Calculated properties

HSE06 predicts that YCuMnGe2 in I-4m2 (+0.75% uniaxial strain along [110]) has a density of states within about 0.2 eV of the Fermi energy of 0.307 states/eV per atom, a degree of spin polarisation around EF of -45.59 %, a highest spin magnetic moment among all atomic sites of 4.075 μ_B, a strain energy per atom of 0.403 meV per atom and a uniaxial stress σ (positive in tension) of 0.969 GPa.